ZnRhF5(001) (C2/c), terminated by a half-occupied layer of Rh, with F beneath, from the bulk band edges | r2SCAN meta-GGA | ionization potential 7.64 eV
Nb3Cr3N(100) (Fd-3m), terminated by 2 Cr, with Nb beneath | r2SCAN meta-GGA | WF 4.18 eV
WS2, diffusion of interstitial Fe, bulk 2H, 1+ charge state, unpaired electrons: 3 | RPA+ on r²SCAN's orbitals (remark: this method missed its lab check) | activation energy for migration in the (0 0 1) plane 0.41 eV
Fe2CoAl(001) (Immm), Fe-terminated, with Fe beneath | r2SCAN meta-GGA | WF 4.72 eV
Zr6Ru7Al16(100) (Fm-3m), Zr4Ru3-terminated, with 4 Al beneath | r2SCAN meta-GGA | WF 3.70 eV
xenotime YPO4 (I41/amd), F at the O position | r²SCAN with HSE06 band edges | (+/-) defect level above the top of the valence band 4.74 eV | (+/-) defect level below the bottom of the conduction band 3.08 eV
C(100) (Fd-3m), C-terminated, with C beneath | r2SCAN meta-GGA | surface energy per unit area 5.18 J m-2 [observed: C (diamond, Fd-3m): surface energy = 5 J/m² (freshly cleaved, rounded value)]
Ag2PO3F (C2/c), F on O's site, site 8f at 0.15 0.15 0.11, in the growth that favours it most | r²SCAN with HSE06 band edges (remark: further charges may be stable) | energy of defect formation with the Fermi level at the gap centre 0.89 eV